r²SCAN run on Mn5Fe (Cmmm), elements: metals finished: formation energy E_f of the most favorable swap defect between two different elements = -0.03 eV
r²SCAN run on YFe4Ge2 (P42/mnm), elements: metals finished: formation energy E_f of the most favorable swap defect between two different elements = 1.58 eV
r²SCAN run on Cu2CdGeTe3S (Cm) finished: formation energy E_f of the most favorable swap defect between two different elements = 0.27 eV
r2SCAN+rVV10 run on KNaAg2GeS4 (F222), elements: metals finished: formation energy E_f of the most favorable swap defect between two different elements = 0.01 eV